Within DFT-r2SCAN, yttrium dioxymonocyanamide in P-3m1 is found to have an electron effective mass m* of 0.82 m_0.